DFT results

1. TiRh5Si (space group P4/mmm): r2SCAN meta-GGA enthalpy of formation -0.64 eV atom⁻¹
2. RbKSbF5 (space group Cmcm): r2SCAN+rVV10 electron band mass 1.40 m₀
3. Ba2ScPaS6 (space group P21/c): r2SCAN+rVV10 n(Ba 5p) per atom summed over filled states 6.0, occupied Ba 5p band center relative to the valence band maximum -11.86 eV, n(Sc 3d) per atom summed over filled states 1.6, n(Pa 6d) per atom summed over filled states 2.9, n(Pa 5f) per atom summed over filled states 1.7, occupied Pa 5f band center relative to the valence band maximum -1.14 eV
4. LaHfZn2 (space group P4/mmm): r2SCAN meta-GGA spectral reflectance R(λ) at 450 nm 59 %, spectral reflectance R(λ) at 550 nm 52 %, spectral reflectance R(λ) at 633 nm 53 %, spectral reflectance R(λ) at 650 nm 54 %